1. Al₃PSb₂ in I4̄m2, #119, biaxial ε∥ = +0.5%, (110) plane: hybrid DFT (HSE06) calculated smallest direct gap 1.445 eV
2. RbPtO6Cl in P312, -1% uniaxial strain along [0001]: hybrid DFT (HSE06) calculated smallest direct gap 3.424 eV
3. BaIrAsO₆ in P312, #149: DFT (r2SCAN) hole mass (harmonic mean over directions) 1.719 m_e, largest spin moment on one atom 0.953 μB
4. GeRu₂O₆ in P3̄1m, #162: HSEsol calculated band gap 0.00 eV